α-cristobalite SiO2(101) with 4.9 single silanols per nm², band of the rock of CH3 bonded to C (mixed with the C-C stretch of CH3 bonded to C; the 3rd highest in wavenumber of 5 such; 4 modes per cell) at the reacting site after the step O-SiMe3* + [AlMe2(OiPr)]2 → O-Al2Me3(OiPr)2* + SiMe4 (earlier: SiMe3(NMe2) binds at O-H and loses NMe2 as HNMe2), 1.6 nm² cell by r2SCAN+rVV10 (remark: such values missed their lab check in r2SCAN+rVV10; the product may have lower forms) → ω_harm (intensity-weighted mean) 934 1/cm, harmonic wavenumber ν̃ of the deuterated analogue (D instead of H) 714 1/cm